First-principles data

Compound	Space group	Method	Remark	net magnetization [μB per atom]
Br9 K2 Nb3	C2/m	r2SCAN+rVV10	-	0.00
Mn4 Os1 V5	P4/mmm	PBEsol	-	0.00
dicobalt nitride (Co₂N)	Pnnm	r²SCAN	-	0.00
ordered SbTe₀.₅S₂.₅	Pmmn	r2SCAN+rVV10	-	0.00
Cu16 Ni47 Pt1	I4/mmm	r²SCAN	-	0.43
Ba1 Mg2 Sb2	P-3m1	HSE06	-	0.00
Cs8Mg3Hg(SeO4)8·24H2O	P-1	r²SCAN	-	0.00
SiC₆P₂H₁₈Cl₄	P2₁/c	r2SCAN+rVV10	-	0.00
SrMgZr7O16	P1	r2SCAN0	-	0.00
Bi2 Sr4 Te1	I-42d	r2SCAN+rVV10	-	0.00
ZrGeSb	P4/nmm	PBEsol	-	0.00
ordered Mg₀.₂Cd₀.₈Te	I-4m2	r²SCAN	-	0.00
pyrochlore samarium dititanate	-	PBEsol	4f moments left out	0.00
L21 ScPt₂In	-	r²SCAN	-	0.00
InAsSe3	Cmc21	r2SCAN+rVV10	-	0.00
Ba1 Li2 S2	P-3m1	r²SCAN	-	0.00
Sn₄(CO₃)Br₆·H₂O	P2₁/m	r2SCAN+rVV10	-	0.00
rubidium trimolybdate (Rb₂Mo₃O₁₀)	C2/c	HSE06	-	0.00
Ti3Se2S4	P3m1	r2SCAN+D4	-	0.00
LuZr2N3	Immm	r²SCAN	-	0.00
Ag1 Al2 Cu1 Se4	I-4	r²SCAN	-	0.00
rock-salt yttrium monoselenide	Fm-3m	r2SCAN+rVV10	-	0.00
Ag2 Sr1	Imma	r²SCAN	-	0.00
Ti1 W7	P4/mmm	r2SCAN+rVV10	-	0.00